Calculations on trigonal RbMnRuCl6 (P312) with r²SCAN+U+rVV10 yield a site moments (Mn) of 4.47 μB and a site moments (Ru) of -0.72 μB.
Calculations on Cs2KNpO4 (P2/m) with r²SCAN yield a site moments (Np) of 1.71 μB.
Calculations on rhombohedral Li3Ce3TiS8 (R-3m) with r²SCAN yield a site moments (Ce) of 0.95 μB and a site moments (Ti) of 0.09 μB.
With r²SCAN+U, we obtain for cubic UVF6 (Fm-3m) a site moments (U) of 1.73 μB and a site moments (V) of 2.23 μB.
With r²SCAN, we obtain for hexagonal ScFe4B (P6/mmm) a site moments (B) of -0.18 μB.
With r²SCAN, we obtain for Tl2Cu2MnS4 (C2/m) a site moments (Mn) of 3.72 μB.
With r²SCAN, we obtain for tetragonal Zr2MnRh (P4/mmm) a site moments (Zr) of -0.41 μB, a site moments (Mn) of 3.18 μB and a site moments (Rh) of 0.31 μB.
Calculations on Rb2KEuI6 (C2/m) with r²SCAN+rVV10 yield a site moments (Eu) of 6.44 μB.
With r²SCAN, we obtain for CoInTaSe3 (P21/m) a site moments (Co) of 1.50 μB and a site moments (Ta) of -0.24 μB.
With r²SCAN+U+rVV10, we obtain for monoclinic RbK2Cu2Cl6 (C2/m) a site moments (Cu) of 0.31 μB.
With r²SCAN+rVV10, we obtain for triclinic Li2NpSnBr8 (P-1) a site moments (Np) of 2.98 μB.
With r²SCAN+U, we obtain for cubic Sc2V2O7 (Fd-3m) a site moments (V) of 0.82 μB.
With r²SCAN, we obtain for FePd4Au3 (P4/mmm) a site moments (Fe) of 3.57 μB and a site moments (Pd) of 0.17 μB.
Calculations on orthorhombic NiRh2B (Pnma) with r²SCAN yield a site moments (Ni) of 0.90 μB, a site moments (Rh) of 0.48 μB and a site moments (B) of -0.04 μB.
Calculations on ThFe5P3 (Pnma) with r²SCAN yield a site moments (Th) of -0.14 μB.
Calculations on rhombohedral RbAmTe2 (R-3m) with r²SCAN+rVV10 yield a site moments (Am) of 6.23 μB and a site moments (Te) of -0.18 μB.